Compound & Space group & Method & Result & observed \\
\hline
BaZnBO3F & P-6 & DFT-r2SCAN & high-frequency dielectric constant 2.90; frequency of the softest optical mode at the Brillouin-zone center 119 cm^-1; maximum zone-center phonon frequency with LO-TO splitting 1348 cm^-1; mean infrared-active phonon frequency 155 cm^-1 & - \\
rock-salt BaO & Fm-3m & an independent-particle absorption spectrum (r2SCAN, shifted to G0W0's gap) & birefringence at a wavelength of 285 nm 0.000; refractive index at 285 nm 2.14; theoretical optical absorption edge minus bandgap 0.24 eV & refractive index 1.98 (rock-salt, at 589 nm) \\